Computed values

compound & space group & functional & remark & result & observed \\
\hline
Sr2Ca2Bi2S & #139 & r²SCAN+rVV10 shifted to the HSE06 gap & - & static refractive index n(0) 3.09; electronic part of the relative permittivity (εel) 9.56; refractive index at a wavelength of 589 nm 3.77; long-wavelength birefringence 0.140; optical birefringence at 589 nm 0.069; energy at which direct absorption first reaches 1 per micrometre 1.37 eV & - \\
Pb9TiO11 & #75 & r²SCAN+rVV10 shifted to the HSE06 gap & - & refractive index at 589 nm (E ⊥ c) 2.68; index of refraction for c-polarized light (589 nm) 2.51 & - \\
scandium(III) selenide & #70 & DFT-r2SCAN & - & elastic shear modulus 35.4 GPa; E-modulus 86.5 GPa; negative ratio of transverse to axial strain 0.22; density ρ 4.48 g cm⁻³; inverse volume compressibility 51.6 GPa; elastic anisotropy index Aᵁ 0.11 & density 4.55 g/cm³ (Sc2S3 type, orthorhombic, 298 K) \\
LaAl & #57 & DFT-r2SCAN & - & elastic stiffness C44 35.4 GPa; elastic stiffness C55 27.9 GPa; elastic stiffness C66 38.8 GPa & - \\
Sr2La2MgMnO8 & #12 & r²SCAN+U & - & formation energy relative to the convex hull 24 meV atom⁻¹; density ρ 5.91 g cm⁻³ & - \\
KBi2 & #227 & r²SCAN+rVV10 & - & mean Bader basin volume V_Bader of K 23.4 Å³; mean Bader basin volume V_Bader of Bi 41.2 Å³ & - \\
La8Si5Sb & I-4 & DFT-r2SCAN & - & imaginary part of the interband dielectric function at 3 eV 13; imaginary part of the interband dielectric function at 5 eV 7.9 & - \\
LaSnB12 & #225 & DFT-r2SCAN & metallic, and in good metals electrons carry most of the heat & ratio of bulk modulus to shear modulus 1.58; longitudinal sound velocity vL 8.36 km/s; transverse sound velocity 4.90 km/s; average speed of sound 5.44 km/s; Debye temperature 742 K; minimum lattice contribution to the thermal conductivity 2.1 W/(m K) & - \\
Hf2TaNbC4 & #10 & DFT-r2SCAN & - & Vzz at the Ta nucleus -5.29 ×10²¹ V/m²; quadrupole asymmetry parameter for tantalum 0.14; magnitude of e²qQ/h at the Ta site 406 MHz; Ta NQR frequency ν_NQR (highest line) 86.8 MHz; Vzz at the Nb nucleus -2.30 ×10²¹ V/m²; quadrupole asymmetry parameter for niobium 0.03 & - \\
Ca2Ni2Ga3 & #12 & DFT-r2SCAN & - & reflectivity at 450 nm 49 %; reflectivity at 550 nm 52 %; reflectivity at 633 nm 51 %; reflectivity at 650 nm 51 % & - \\
La3CBi & Pnma & r²SCAN+rVV10 & - & DOS at the Fermi level (SOC included) 0.36 per eV per atom & - \\
V3FePd12 & #123 & DFT-r2SCAN & - & average volume per atom 14.5 A^3/atom & - \\
Mn2O(PO4) & #15 & DFT-HSE06 & - & calculated smallest direct band-gap energy Eg,dir 2.10 eV & - \\
Cd2SnBr6 & #12 & r²SCAN+rVV10 & - & Vzz at the Cd nucleus 1.30 ×10²¹ V/m²; quadrupole asymmetry parameter for cadmium 0.37; Vzz at the Sn nucleus 2.51 ×10²¹ V/m²; quadrupole asymmetry parameter for tin 0.61 & - \\
Sb4S5Cl2 & #62 & r²SCAN+rVV10 & - & electron effective mass along [010] 0.44 mₑ; effective electron mass in the c direction 0.62 mₑ; me*[100] 1.1 mₑ & - \\
ScPt5Ge & #123 & DFT-r2SCAN & - & Fermi-level density of states 0.30 per eV per atom & - \\
RaLaCoIrO6 & #1 & r²SCAN+U & - & me* 3.20 mₑ & - \\
HoUSe4 & #12 & DFT-HSE06 & 4f levels left out & calculated smallest direct band-gap energy Eg,dir 1.74 eV & - \\
Ta2Pd8Al & #71 & DFT-r2SCAN & - & formation enthalpy -0.48 eV/atom & - \\
Sr4GeTe5 & #79 & r²SCAN+rVV10 & - & magnitude of e²qQ/h at the Ge site 42.0 MHz; Ge NQR frequency ν_NQR (highest line) 6.99 MHz & - \\
La4ScSb5 & #139 & r²SCAN+rVV10 & - & worst-axis resistivity scaling figure of merit ρ0 × λ 157 ×10⁻¹⁶ Ω m² & - \\
andalusite-type Al2GeO5 & - & DFT-r2SCAN & - & dE_g/dP 23.8 meV/GPa; calculated hydrostatic deformation potential of the gap (dE_g/dlnV) -3.54 eV; calculated dE_g^dir/d ln V -3.54 eV; inverse volume compressibility 149 GPa & - \\
Li3AgS2 & #72 & DFT-HSE06 & - & calculated bandgap energy 3.18 eV & - \\
Mn3Ti3Se8 & #166 & DFT-r2SCAN & - & dNN(Mn–Se) 2.48 Å; dNN(Ti–Se) 2.60 Å & - \\